{"compound": "rhombohedral SrMgPdAg (11-20)", "space_group": "R3m, no. 160", "system": "film 4.6 angstroms in thickness", "method": "DFT-HSE06", "calculated energy gap [eV]": 0.00}
{"compound": "monoclinic Mg3La4Co2 (1 1 0)", "space_group": "P2/m, no. 10", "system": "film 9.9 angstroms in thickness", "method": "HSE03", "calculated energy gap [eV]": 0.00}
{"compound": "monoclinic In2Ga4Te3S3", "space_group": "Cm, no. 8", "method": "HSE06+D3", "calculated energy gap [eV]": 1.96}
{"compound": "orthorhombic Hf2Zr3Rh3 (0 1 0)", "space_group": "Immm, no. 71", "system": "film 11.7 angstroms in thickness", "method": "DFT-r2SCAN", "calculated energy gap [eV]": 0.00}
{"compound": "cubic LaYAg2 (1 1 0)", "space_group": "Fm-3m, no. 225", "system": "film 7.8 angstroms in thickness", "method": "SOGGA", "calculated energy gap [eV]": 0.00}
{"compound": "monoclinic Si3C2Ge (0 1 0)", "space_group": "Cm, no. 8", "system": "film 9.3 angstroms in thickness", "method": "DFT-PBEsol", "calculated energy gap [eV]": 0.00}
{"compound": "orthorhombic SrAuIn (1 0 0)", "space_group": "Pnma, no. 62", "system": "film 11.5 angstroms in thickness", "method": "DFT-r2SCAN", "calculated energy gap [eV]": 0.00}
{"compound": "monoclinic Mg2Zn5Hg3S6Se4", "space_group": "C2, no. 5", "method": "DFT-HSE06", "calculated energy gap [eV]": 2.06}
{"compound": "orthorhombic RuCo4Ni (1 1 0)", "space_group": "Amm2, no. 38", "system": "film 6.4 angstroms in thickness", "method": "vdW-DF2", "calculated energy gap [eV]": 0.00}
{"compound": "trigonal CoPdSb2 (10-10)", "space_group": "P-3m1, no. 164", "system": "film 17.1 angstroms in thickness", "method": "rMS-RPBEl", "calculated energy gap [eV]": 0.00}
{"compound": "tetragonal NbAsO5 (1 0 0)", "space_group": "P4/n, no. 85", "system": "film 9.9 angstroms in thickness", "method": "MS0", "calculated energy gap [eV]": 2.78}
{"compound": "beta-BiFeO3 (0 0 1)", "space_group": "Pnma, no. 62", "system": "film 10.7 angstroms in thickness", "method": "DFT-HSE06", "remark": "not the ground state; doubtful", "calculated energy gap [eV]": 1.66}
{"compound": "tetragonal Ti3RhPt2", "space_group": "P4/mmm, no. 123", "method": "BLYP", "calculated energy gap [eV]": 0.00}
{"compound": "orthorhombic La3CeCu2O8", "space_group": "Amm2, no. 38", "method": "DFT-HSE06", "calculated energy gap [eV]": 0.00}
{"compound": "orthorhombic BiNbO4 (1 1 0)", "space_group": "Cmc21, no. 36", "system": "film 7.6 angstroms in thickness", "method": "DFT-HSE06", "remark": "doubtful", "calculated energy gap [eV]": 3.81, "lab value": "bulk BiNbO4 (phase not stated): band gap 2.6 eV"}
{"compound": "orthorhombic VWMo2Si8 (0 1 0)", "space_group": "Cmm2, no. 35", "system": "film 11.7 angstroms in thickness", "method": "r2SCAN+rVV10+SOC", "calculated energy gap [eV]": 0.00}
{"compound": "hexagonal LiYbPb", "space_group": "P-6m2, no. 187", "method": "DFT-PBEsol", "calculated energy gap [eV]": 0.00}
{"compound": "Ag7Zn2Ga2", "space_group": "Imm2", "system": "(010) surface, 11.7 Å film", "method": "vdW-DF2", "calculated energy gap [eV]": 0.00}
{"compound": "tetragonal LaIrPtSi2", "space_group": "P4/nmm, no. 129", "method": "mBEEF", "calculated energy gap [eV]": 0.00}
{"compound": "rhombohedral Na4BaAs2", "space_group": "R-3m, no. 166", "method": "DFT-HSE06", "calculated energy gap [eV]": 1.18}
{"compound": "TlTaF6", "space_group": "R-3m", "system": "(11-20) surface, 7.8 Å film", "method": "DFT-PBEsol", "calculated energy gap [eV]": 5.42}
{"compound": "orthorhombic Ta4Ga2C (1 0 0)", "space_group": "Pbam, no. 55", "system": "film 7.2 angstroms in thickness", "method": "DFT-HSE06", "calculated energy gap [eV]": 0.00}
{"compound": "tetragonal Zr2InAl (1 1 0)", "space_group": "P4/mmm, no. 123", "system": "film 6.5 angstroms in thickness", "method": "DFT-HSE06", "calculated energy gap [eV]": 0.00}
{"compound": "rhombohedral Mg4Ag3Sn (11-20)", "space_group": "R-3m, no. 166", "system": "film 7.1 angstroms in thickness", "method": "HSEsol", "calculated energy gap [eV]": 0.00}
{"compound": "orthorhombic Mg4N2HF", "space_group": "Imma, no. 74", "method": "DFT-HSE06", "calculated energy gap [eV]": 2.58}
{"compound": "tetragonal Na2Fe2OSe2 (1 0 0)", "space_group": "I4/mmm, no. 139", "system": "film 10.0 angstroms in thickness", "method": "HSE12s", "calculated energy gap [eV]": 0.00}
{"compound": "monoclinic Li2MgSnSe4", "space_group": "Pc, no. 7", "method": "PBE0", "calculated energy gap [eV]": 3.56, "lab value": "Li2MgSnSe4 (orthorhombic): band gap 2.62 eV"}
{"compound": "orthorhombic SrCrMn2F8", "space_group": "Cmmm, no. 65", "method": "HISS", "remark": "not the ground state", "calculated energy gap [eV]": 4.07}
{"compound": "monoclinic Sr2Ir2Si (1 0 0)", "space_group": "C2/c, no. 15", "system": "film 9.6 angstroms in thickness", "method": "DFT (LDA)", "calculated energy gap [eV]": 0.00}
{"compound": "tetragonal AuAgIn (1 1 0)", "space_group": "I4mm, no. 107", "system": "film 11.2 angstroms in thickness", "method": "HISS", "calculated energy gap [eV]": 0.00}
{"compound": "tetragonal Ba2HfSe4 (1 0 0)", "space_group": "I4/mmm, no. 139", "system": "film 12.8 angstroms in thickness", "method": "HISS", "calculated energy gap [eV]": 1.69}
{"compound": "triclinic LaNiCu2 (0 0 1)", "space_group": "P-1, no. 2", "system": "film 18.0 angstroms in thickness", "method": "DFT-HSE06", "calculated energy gap [eV]": 0.00}